Compound & Space group & System & Method & Remark & Result \\
\hline
amorphous Si4O5N2 & - & reaction Si-O + NH3 → Si-NH2 + H-O of one molecule with one Si-O bond, at one 1.61 Å bond picked as typical, with the attacked Si bonded to 3 O and 1 N, and the leaving O to 2 Si at an angle of 149° to the bond, at the transition state & r²SCAN+rVV10 & a learned potential made the glass & imaginary wavenumber with the rest of the glass held still 423 cm-1; distance from the attacked Si to the leaving O 2.03 Å; distance from the attacked Si to the molecule's N 1.83 Å; distance from the molecule's N to the transferred H 1.75 Å; distance from the leaving O to the transferred H 1.00 Å \\
charge-compensated Al-doped HfO$_2$, space group Pbcn (No. 60), 12.5% cation-site doping, 3.12% of O sites vacant & - & zero stress, one Hf$_{28}$Al$_4$O$_{62}$ special quasirandom structure (SQS) & HSE06 on r²SCAN+rVV10 geometries & not checked against measurements; a more distorted form of the stress-free polar phase is lower & energy relative to the polar Pca21 phase -34.2 meV per formula unit \\
the reaction MoOI3* → MoOI2* + I* on Si-terminated Mo3Si(110) & - & - & r²SCAN+rVV10//rev-vdW-DF2 & the same calculation in rev-vdW-DF2 missed its lab check & activation barrier from the adsorbed reactant 0.29 eV \\
short-circuited metal-insulator-metal stack (metal: Al(111), insulator: wurtzite Al$_{0.67}$Sc$_{0.33}$N(0001)) & - & 8 cation planes thick, ordered alloy with zigzag chains of the rarer cation, fcc Al strained to fit the film, abrupt single-domain model, with 1/3 N added for each outermost cation at its top interface, polarized toward the top interface & r²SCAN+rVV10 & not checked against measurements; an electrode reconstructed & out-of-plane zero-field polarization of the structure in the film's middle (counted from the layered hexagonal structure) 106.4 μC/cm²; electric displacement field in the film's middle 106.4 μC/cm²; out-of-plane strain in the film's middle (relative to the bulk at the same in-plane lattice) 0.1 % \\
gas-phase reaction MoOCl4 + Si(NH2)(OSiH3)3 → Mo(NHSi(OSiH3)3)(OH)Cl4 & - & second reactant: a molecular model of an amino group on oxide; surface modeled: silicon oxynitride & ωB97X-D3(BJ) (ωB97X-V for some structures) & - & activation entropy at 298 K and 1 bar (from separated reactants, singlet path) -203.6 J/(mol K); zero-point contribution to the activation enthalpy (from separated reactants, singlet path) -5.2 kJ/mol \\
orthorhombic lead zirconium oxide & - & Sn$_{\mathrm{Pb}}$, site 4g, CN = 4 (O), d$_{avg}$ = 2.50 Å & DD-RSH-CAM & - & distance from the Sn atom to its nearest neighbour, O (charge +2) 1.98 Å; displacement of the Sn atom from the lattice site (charge +2) 0.56 Å; distance from the Sn atom to its nearest neighbour, O (charge 0) 2.17 Å; displacement of the Sn atom from the lattice site (charge 0) 0.19 Å; distance from the Sn atom to its nearest neighbour, O (charge -2) 2.16 Å; displacement of the Sn atom from the lattice site (charge -2) 0.24 Å \\
missing N atom near the interface of a Si$_4$O$_5$N$_2$ film on Si(001) & - & 1.7 Å deep in amorphous Si$_4$O$_5$N$_2$ measured from interface 1, site bonded to 3 Si atoms, Fermi level at the VBM of Si, N$_2$ molecules as reservoir & HISS & one site in one model; not converged with the cell's size; not checked against measurements & formation energy (charge -1) 5.72 eV \\
wurtzite zinc(II) oxide & P6$_3$mc, #186 & N$_{\mathrm{O}}$–N$_{\mathrm{O}}$ center, charge -1, spin 1/2, about Cs symmetry, nucleus: Zn with 1 N at 1.93 Å and 3 O at 2.00 to 2.02 Å, 1.93 Å from the atom with the most spin & HSE & - & quadrupole coupling eQVzz/h of ⁶⁷Zn -19.5 MHz; field-gradient asymmetry η 0.46; net spin on the atom (in its Voronoi cell) 0.000 electrons; net s spin on the atom (in its PAW sphere) -0.004 electrons; net p spin on the atom (in its PAW sphere) -0.001 electrons; net d spin on the atom (in its PAW sphere) 0.008 electrons \\